DFT results

| Formula | Space group | Method | Result |
|---|---|---|---|
| Cu2CoSiO5 | C2/m, monoclinic | Meep, on r²SCAN+U with the gap of HSE06 | wire-grid polarizer extinction ratio at 248 nm 6.1 dB; optical transmission through the wire-grid polarizer (WGP) at 248 nm 73 % |
| Fe5Co6Al | Immm | r²SCAN | ΔHf -0.28 eV/atom |